Calculated properties

When GaN [R3m] (+0.8% biaxial strain in the (0001) plane) is calculated with DD-PBE0, the calculated VBM–CBM gap is 3.1 eV. In the lab, unstrained GaN (P63mc) shows a band gap of 3.4 eV (bulk).